DFT results

Compound; Space group; Case; measured; Functional; Result
chalcopyrite zinc germanium diphosphide; -; +3.6% (001) biaxial strain; unstrained ZnGeP2 (I-42d): band gap 2.2 eV; evGW@r2SCAN; computed VBM–CBM gap 1.59 eV
Zr₃Ru₆SnGe₂; Immm; -; -; r²SCAN; average nearest-neighbor distance around Ge (CN = 8) 2.716 Å
YAgSe₂; C2/m; -; -; r²SCAN; "ε∞ (isotropic average) 6.955; long-wavelength index of refraction (isotropic average) 2.637"
ZnRhF6; R-3; -; -; CHGNet 0.3.0 (machine-learned potential); volume 13.0 A^3/atom